Calculated properties

LDA gives monoclinic Ba₄PIBr₄ (Cm) (remark: doubtful: it includes the strain energy of another functional's geometry) an energy of mixing from Ba4PI5 and Ba4PBr5 in the C2/m structure of 4.044 meV/atom.